Calculated properties

* Ta5B3 in Cmcm: r2SCAN crystallographic density D_x 14.98 g/cm^3, E_hull (compound itself excluded from the hull) 21 meV atom⁻¹, cohesive energy 7.97 eV/atom
* Co2Be2H in P4/mmm: r2SCAN crystallographic density D_x 6.12 g/cm^3, E_hull (compound itself excluded from the hull) 99 meV atom⁻¹, cohesive energy 3.92 eV/atom, DOS at E_F 0.32 per eV per atom